Within DFT-PBEsol, MgSrO4 (magnesium strontium oxide) (I422, no. 97) is found to have a minimum optical phonon frequency ω_min at the Γ point (imaginary modes negative) of -125.6 cm⁻¹. Within PBE+D3, a two-dimensional crystal of MgCdBr4 (magnesium cadmium bromide) is found to have a minimum optical phonon frequency ω_min at the Γ point (imaginary modes negative) of 62.21 cm⁻¹. SnSi3 (tin silicide) (P-4m2, no. 115) (ε_biax = -1.5% in the (001) plane) was studied in DFT (LDA), where its minimum optical phonon frequency ω_min at the Γ point (imaginary modes negative) equals 86.81 cm⁻¹. Within PBE+D3(BJ), CdCl2 (cadmium chloride) (R-3m, no. 166) (ε_[11-20] = +2%, uniaxial) is found to have a minimum optical phonon frequency ω_min at the Γ point (imaginary modes negative) of 124.5 cm⁻¹, a direction-averaged optical dielectric constant of 3.468 and a direction-averaged n(0) of 1.862. In the lab, unstrained CdCl2 (R-3m) shows a refractive index of 1.714 (at 589 nm, least principal value). Ge3Si (P63mc, no. 186) ([0001]–[1-100] shear strain: +4.5%) was studied in DFT-r2SCAN, where its minimum optical phonon frequency ω_min at the Γ point (imaginary modes negative) equals 54.96 cm⁻¹. Within DFT-PBEsol, AlIn3P4 (aluminum indium phosphide) (P-43m, no. 215) is found to have a minimum optical phonon frequency ω_min at the Γ point (imaginary modes negative) of 64.10 cm⁻¹ and an extraordinary minus ordinary refractive index of 0.000. Within SevenNet-0 (machine-learned potential), HfTiSO (P3m1) (on the lattice of HfZrSO) is found to have a minimum optical phonon frequency ω_min at the Γ point (imaginary modes negative) of 65.59 cm⁻¹. Within PET-OMat-S (machine-learned potential), VMoN2 (P-3m1) is found to have a minimum optical phonon frequency ω_min at the Γ point (imaginary modes negative) of 199.2 cm⁻¹. In2AsSb (P3m1, no. 156) (at 3 GPa) was studied in AM05, where its minimum optical phonon frequency ω_min at the Γ point (imaginary modes negative) equals 25.89 cm⁻¹. Ni2PBr (P-4m2, no. 115) was studied in DFT-PBEsol, where its minimum optical phonon frequency ω_min at the Γ point (imaginary modes negative) equals 104.2 cm⁻¹. Within DFT-PBEsol, InSe (indium selenide) (Pnnm, no. 58) is found to have a minimum optical phonon frequency ω_min at the Γ point (imaginary modes negative) of 36.16 cm⁻¹. Within MACE-MPA-0 (machine-learned potential), Pb3Cd2S4Se (R3m, no. 160) is found to have a minimum optical phonon frequency ω_min at the Γ point (imaginary modes negative) of 27.08 cm⁻¹. ZrTi2VC4 (zirconium titanium vanadium carbide) (Pmmm, no. 47) was studied in GFN1-xTB (tight binding), where its minimum optical phonon frequency ω_min at the Γ point (imaginary modes negative) equals 193.2 cm⁻¹. A sheet of C (+0.8% biaxial strain in its plane) was studied in DFT-PBEsol, where its minimum optical phonon frequency ω_min at the Γ point (imaginary modes negative) equals 877.6 cm⁻¹. Cu3Au-type PtNi3 (at 4 GPa) was studied in MEAM (force field), where its minimum optical phonon frequency ω_min at the Γ point (imaginary modes negative) equals 166.2 cm⁻¹. intermetallic W3Nb5 (Cmm2, no. 35) was studied in PET-OMat-S (machine-learned potential), where its minimum optical phonon frequency ω_min at the Γ point (imaginary modes negative) equals 30.15 cm⁻¹.